First-principles data

When tetragonal HfAlC2 (space group P4/mmm) (+2.4% uniaxial strain along [001], other dimensions held) is calculated with DFT-PBEsol, the density of states within about 0.2 eV of the Fermi level is 0.600 states/eV per atom, the mean Fermi velocity is 4.365 10⁵ m/s, the energy relative to the unstrained cell is 6.419 meV/atom and the uniaxial stress, positive in tension is 7.748 GPa.
When cubic TiTaCr4 (space group F-43m) (+2% biaxial strain in the (110) plane) is calculated with HSE03+SOC, the computed band gap is 0.00 eV.
When monoclinic Cu2In2SeSTe2 (space group C2) is calculated with DFT-HSE06, the computed band gap is 0.89 eV.
When orthorhombic Cd2SSe (space group Pmc21) is calculated with r2SCAN+rVV10, the computed smallest direct gap is 1.252 eV.
When CaRhCu4 (space group F-43m) (on the lattice of CaAgCu4) is calculated with DFT-r2SCAN, the density of states within about 0.2 eV of the Fermi level is 0.405 states/eV per atom, the Drude plasma energy (mean over directions) is 3.431 eV and the resistivity times mean free path, ρλ (mean over directions) is 16.82 10⁻¹⁶ Ω m².
We ran DFT (LDA) on monoclinic MgCu2SiOTe3 (space group Cm) and found that its density of states within about 0.2 eV of the Fermi level is 0.022 states/eV per atom.
When cubic Y6InBiC2 (space group Fm-3m) is calculated with DFT-PBEsol, the formation energy is -0.65 eV per atom.
We ran DFT-PBEsol on hexagonal AlNi2Cu3 (space group P6/mmm) and found that its elastic constant C33 is 307.6 GPa, its elastic constant C44 is 51.07 GPa, its Poisson's ratio (Hill average) is 0.330, its longitudinal speed of sound in a polycrystal is 5.701 km/s, its transverse speed of sound in a polycrystal is 2.874 km/s and its elastic Debye temperature is 414.6 K.
We ran DFT-PBEsol on cubic HfMnAuRh (space group F-43m) and found that its density of states within about 0.2 eV of the Fermi level is 0.728 states/eV per atom, its mean Fermi velocity is 5.096 10⁵ m/s, its spin polarisation near the Fermi level is -21.96 %, its elastic constant C11 is 161.5 GPa, its elastic constant C12 is 171.2 GPa and its elastic constant C44 is 61.70 GPa.
We ran DFT-PBEsol on tetragonal Cd2ZnSeTe2 (space group I-4m2) (remark: without LO-TO splitting) and found that its highest zone-center phonon is 186 cm⁻¹.
We ran PBEsol+D3 on BaSrS2O8 (space group R-3) (at 15 GPa) and found that its computed band gap is 6.79 eV.
We ran PET-OMat-S (machine-learned potential) on Ta2Pd (space group I4/mcm) and found that its formation energy is -0.12 eV per atom.
When Cu2CdPbS2Se2 (space group C2) (+2.4% shear strain between [010] and [100]) is calculated with DFT-HSE06, the energy relative to the unstrained cell is 1.379 meV/atom and the shear stress is 0.770 GPa.
When Bi4Se3O4 (space group Amm2) is calculated with DFT-r2SCAN, the computed smallest direct gap is 1.250 eV.
We ran SevenNet-0+D3(BJ) (machine-learned potential) on MnTe (space group Cmc21) (-1.2% biaxial strain in the (100) plane) and found that its highest zone-centre vibration of the computed cell is 184.6 cm⁻¹.
When trigonal Rh2CuAl2 (space group P3m1) is calculated with HSE12s, the volume is 14.8 Å³ per atom.